DFT results

At the r2SCAN level, Ge₃SiSn₂ (No. 156) (-1.5% biaxial strain in the (0001) plane) shows an ε_⊥ (normal to the (0001) plane) of 0.498 %.
According to PBEsol, GaIn₄P₃Sb₂ (No. 160) (+0.75% biaxial strain in the (0001) plane) has an ε_⊥ (normal to the (0001) plane) of -0.436 %.
At the rev-vdW-DF2 level, BN (boron nitride) (No. 187) (+2% biaxial strain in the (0001) plane) shows an ε_⊥ (normal to the (0001) plane) of 0.066 %.
According to PBE, δ3-molybdenum mononitride (+2.4% biaxial strain in the (0001) plane) has an ε_⊥ (normal to the (0001) plane) of -1.410 %.
At the r2SCAN level, CSi₄Sn (No. 156) (+1.6% biaxial strain in the (0001) plane) shows an ε_⊥ (normal to the (0001) plane) of -0.607 %.
According to PBE, Mn5Si3-type pentatantalum trisilicide (-1% biaxial strain in the (0001) plane) has an ε_⊥ (normal to the (0001) plane) of 0.606 %.
According to PBEsol, C₂HfZr (No. 166) (-3.6% biaxial strain in the (0001) plane) has an ε_⊥ (normal to the (0001) plane) of 2.138 %.
According to r2SCAN, Be₅Cd₃Hg₃S₁₂Zn (No. 157) (-4.5% biaxial strain in the (0001) plane) has an ε_⊥ (normal to the (0001) plane) of 2.568 %.
At the PBEsol level, PdNi (R-3m) (+0.75% biaxial strain in the (0001) plane) shows an ε_⊥ (normal to the (0001) plane) of -0.558 %.
According to PBEsol, 2H-elemental silver (+1.5% biaxial strain in the (0001) plane) has an ε_⊥ (normal to the (0001) plane) of -1.197 %.
At the r2SCAN level, Ga5PAs4 (R3m) (+0.5% biaxial strain in the (0001) plane) shows an ε_⊥ (normal to the (0001) plane) of -0.230 %.
According to LDA, Ti4HfCN4 (R3m) (-2.25% biaxial strain in the (0001) plane) has an ε_⊥ (normal to the (0001) plane) of 1.672 %.